DFT results

Calculations on a Ga_Si center (site 2 of 3) in monoclinic ordered Ge1.5Si1.5N4 in Pm, No. 6 (sublattice concentration 1/6) with DFT-PBEsol (remark: doubtful) yield a M_tot per cell of 0.007 μ_B and a maximum spin magnetic moment on a single atom of 0.001 μ_B.
Calculations on a V_Ga^× center in rhombohedral ordered In0.5Ga0.5N in R3m, No. 160 (28 atoms/cell) with DFT (LDA) (remark: doubtful: the moment doesn't fit the electron count, so bands are partly filled on this k-mesh) yield a M_tot per cell of 2.897 μ_B and a maximum spin magnetic moment on a single atom of 0.628 μ_B.
Calculations on a V_Hf^× center (site 1 of 2) in orthorhombic Hf2SnSiO8 in Imm2, No. 44 (24 atoms/cell) with DFT-PBEsol (remark: doubtful: the moment doesn't fit the electron count, so bands are partly filled on this k-mesh) yield a M_tot per cell of 2.563 μ_B and a maximum spin magnetic moment on a single atom of 0.432 μ_B.
With r²SCAN+D3(BJ), we obtain for an In_Sn center (site 2 of 3) in monoclinic SnMgO2 in Pm, No. 6 (sublattice concentration 1/6) a M_tot per cell of 1 μ_B and a maximum spin magnetic moment on a single atom of 0.235 μ_B.
With optB88-vdW, we obtain for an As_O center (site 5 of 7) in triclinic SnP2O7 (tin(IV) pyrophosphate) in P-1, No. 2 (sublattice concentration 1/28) a M_tot per cell of 1 μ_B and a maximum spin magnetic moment on a single atom of 0.414 μ_B.
With AM05, we obtain for an As_Ga^× center (site 1 of 3) in trigonal ordered Ga0.5Al0.5As in P3m1, No. 156 (48 atoms/cell) (remark: doubtful) a M_tot per cell of 0.178 μ_B and a maximum spin magnetic moment on a single atom of 0.023 μ_B.
With HSE03, we obtain for a V_Mg^× center (4-fold site) in trigonal Mg2AsI in P3m1, No. 156 (-0.75% biaxial epitaxial strain on (0001) (ordered-phase indexing), 36-atom simulation cell) (remark: doubtful) a M_tot per cell of 2 μ_B.
With DFT-PBE, we obtain for a H_i^× center in tetragonal ordered Hf0.75Ti0.25O2 in I-42m, No. 121 (24 atoms/cell) a M_tot per cell of 1 μ_B and a maximum spin magnetic moment on a single atom of 0.362 μ_B.